- gaseous TaF(NH2), name: amidofluorotantalum: binary-encounter-Bethe (BEB) theory on G0W0 levels//ωB97X-D3(BJ) (remark: not checked against measurements; a ground state's spin is unsure) peak total electron-impact ionization cross section 9.94 Å², electron energy at the peak of the ionization cross section 70 eV
- gaseous TaCl5(thf), name: pentachloro(tetrahydrofuran)tantalum: binary-encounter-Bethe (BEB) theory on G0W0 levels//ωB97X-D3(BJ) (remark: not checked against measurements) peak total electron-impact ionization cross section 34.2 Å², electron energy at the peak of the ionization cross section 71 eV
- gaseous Mo(NtBu)Me, name: (tert-butylimido)(methyl)molybdenum: binary-encounter-Bethe (BEB) theory on G0W0 levels//ωB97X-D3(BJ) (remark: not checked against measurements) peak total electron-impact ionization cross section 24.0 Å², electron energy at the peak of the ionization cross section 70 eV
- gaseous SeMe(SH), name: methyl(sulfanyl)selenium: binary-encounter-Bethe (BEB) theory on Hartree-Fock orbitals with an ωB97M-V threshold (remark: this method missed its lab check) peak total electron-impact ionization cross section 11.2 Å²
- gaseous Ir(NO), name: nitrosyliridium: binary-encounter-Bethe (BEB) theory on G0W0 levels//ωB97X-D3(BJ) (remark: not checked against measurements) peak total electron-impact ionization cross section 11.3 Å², electron energy at the peak of the ionization cross section 72 eV
- gaseous Sn(O)Me2, name: dimethyloxotin: binary-encounter-Bethe (BEB) theory on Hartree-Fock orbitals with an ωB97M-V threshold (remark: this method missed its lab check) peak total electron-impact ionization cross section 11.9 Å²
- gaseous Si(NEtMe)(OMe)2, name: (ethylmethylamido)dimethoxosilicon: binary-encounter-Bethe (BEB) theory on G0W0 levels//ωB97X-D3(BJ) (remark: this method missed its lab check) peak total electron-impact ionization cross section 24.2 Å²
- gaseous Mo(CO), name: carbonylmolybdenum: binary-encounter-Bethe (BEB) theory on G0W0 levels//ωB97X-D3(BJ) (remark: not checked against measurements) peak total electron-impact ionization cross section 10.9 Å², electron energy at the peak of the ionization cross section 67 eV